With r²SCAN, we obtain for Sn on the In site (Sn_In) in TiAgZnIn (space group P4mm, no. 99) (1 in 8) a density of states within about 0.4 eV of the Fermi level of 0.520 states/eV per atom.
Calculations on Hf4TiW (space group Amm2) with HSE yield a formation energy of 0.2 eV per atom.
Calculations on BaAlGaSe4 (space group Ama2) with r²SCAN yield a volume of 29 Å³ per atom.
Calculations on the FeCoAl2 (110) surface (space group Fm-3m, no. 225) (6.0 Å film) with r²SCAN yield a magnetic moment of 0.7 μB per atom.
With HSE, we obtain for PaP2 (protactinium diphosphide) (space group P4/nmm, no. 129) a density of states within about 0.4 eV of the Fermi level of 0.374 states/eV per atom.
Calculations on Pb2Sn8Se5Te5 (space group P1, no. 1) with HSE yield a calculated widest gap near the Fermi level of 0.310 eV and a calculated gap between filled and empty levels of 0.310 eV.
Calculations on RbCo2Se2 (space group I4/mmm, no. 139) with GGA-PBEsol yield a lattice constant a of 3.817 Å, a lattice constant c of 13.59 Å, a density of 6.060 g/cm³, a mean distance to the nearest neighbour of 2.532 Å and a shortest distance between two atoms of 2.311 Å.
Calculations on HfZn3Ga3 (space group R-3m, no. 166) with LDA yield a density of states within about 0.4 eV of the Fermi level of 0.295 states/eV per atom.
With HISS, we obtain for TiNbMo6 (space group P4/mmm, no. 123) a density of states within about 0.4 eV of the Fermi level of 0.523 states/eV per atom.
Calculations on Sn on the Ga site (Sn_Ga) (11-fold site) in YZnGa5 (space group P4/mmm, no. 123) (1 in 20) with HISS yield a density of states within about 0.4 eV of the Fermi level of 0.300 states/eV per atom.
Calculations on a neutral Ru-on-Hf antisite (Ru_Hf) in Hf2Ru6C (space group Fm-3m, no. 225) (36-atom cell) with HSE yield a density of states within about 0.4 eV of the Fermi level of 0.521 states/eV per atom.
With r²SCAN, we obtain for Au on the Al site (Au_Al) in D019 trititanium aluminide (1 in 6) a lattice constant a of 5.736 Å, a lattice constant c of 4.662 Å, a mean distance from the doped site to its 12 nearest neighbours of 2.880 Å and a change in volume per atom of 0.219 %.
Calculations on Sr2TcO4 (space group I4/mmm, no. 139) with LDA yield a density of states within about 0.2 eV of the Fermi level of 0.318 states/eV per atom.
Calculations on Ca substituting for Ba in BaMnAl3 (space group Pm-3m) (1 in 8) with GGA-PBEsol yield a substitution energy of 0.1 eV.
Calculations on VRh2 (space group Pnma, no. 62) with HSE yield a calculated band gap of 0.0 eV.
With HSE, we obtain for the (11-20) surface of NiGeO3 (space group R-3) (9.9 Å film) an ionization energy of 8.0 eV.
With HSE, we obtain for the (110) surface of Au3Sn2Sb (space group C2/c) (13.1 Å film) a work function of 4.4 eV.
Calculations on the (110) surface of MgSc2Mn (space group P4/mmm) (4.5 Å film) with HSE yield a magnetic moment of 0.7 μB per atom.
Calculations on the SrCaZn2Si2 (11-20) surface (space group P-3m1, no. 164) (4.2 Å film) with r²SCAN yield an electron affinity of 2.8 eV.
With HSE, we obtain for the LaCu2P2 (100) surface (space group I4/mmm, no. 139) (3.9 Å film) (remark: doubtful: it includes the strain energy of another functional's geometry) a surface energy of 1.0 J/m².
Calculations on a neutral Sn-on-Ge antisite (Sn_Ge) in SrNiSnGe2 (space group I4mm, no. 107) (25-atom cell) with HSE yield a density of states within about 0.4 eV of the Fermi level of 0.297 states/eV per atom.
Calculations on Mg on the Zr site (Mg_Zr) in ZrS (zirconium monosulfide) (space group P4/nmm, no. 129) (1 in 16) with GFN1-xTB (tight binding) yield a density of states within about 0.4 eV of the Fermi level of 3.108 states/eV per atom.
Calculations on the Y2ZnGa3 (11-20) surface (space group P3m1, no. 156) (6.5 Å film) with r²SCAN yield a work function of 4.1 eV.
Calculations on the Mn2Fe5 (100) surface (space group P-1, no. 2) (8.7 Å film) with r²SCAN yield a density of states within about 0.2 eV of the Fermi level of 0.742 states/eV per atom, a spin polarisation near the Fermi level of -59.35 % and a largest spin moment on one atom of 4.035 μB.
Calculations on a neutral vacancy on the Sc sublattice (V_Sc) (site 2 of 2) in YScN2 (space group Pmmm, no. 47) (24-atom cell) with HSE yield a calculated widest gap near the Fermi level of 0.329 eV, a calculated gap between filled and empty levels of 0.000 eV, a net spin moment of the cell of 2.996 μB and a largest spin moment on one atom of 0.394 μB.
With GGA-PBEsol, we obtain for the FeCo5 (10-10) surface (space group P-62m, no. 189) (7.4 Å film) a surface energy of 2.9 J/m².
Calculations on Hf5Te4Se4 (space group C2/m, no. 12) with OFR2 (remark: doubtful: it includes the strain energy of another functional's geometry) yield an energy of mixing from Hf5Te8 and Hf5Se8 in the C2/m structure of 20.15 meV/atom.
Calculations on CdPbAsP (space group Cc) with r²SCAN+rVV10 yield a calculated band gap of 0.0 eV.
Calculations on an isolated sheet of PdSnSe4 (space group P2/m, no. 10) (2 layers) with r²SCAN+D3(BJ) yield a cleavage energy of 0.4 J/m².
Calculations on a neutral Se-on-Br antisite in a sheet of PtSe2Br2 (20-atom cell) with r²SCAN+rVV10 yield a net spin moment of the cell of 1 μB and a largest spin moment on one atom of 0.529 μB.
Calculations on Fe substituting for Mn in Cu4MnTe4 (space group I-42m) (1 in 4) with r²SCAN yield a density of states within about 0.4 eV of the Fermi level of 0.444 states/eV per atom, a spin polarisation near the Fermi level of 29.59 %, a net spin moment of the cell of 14.14 μB and a largest spin moment on one atom of 4.104 μB.
Calculations on Au on the Ni site (Au_Ni) in Co2Pt3Ni (space group P4/mmm, no. 123) (25% Au) with LDA yield a density of states within about 0.4 eV of the Fermi level of 1.291 states/eV per atom, a spin polarisation near the Fermi level of -36.06 %, a net spin moment of the cell of 20.05 μB and a largest spin moment on one atom of 1.814 μB.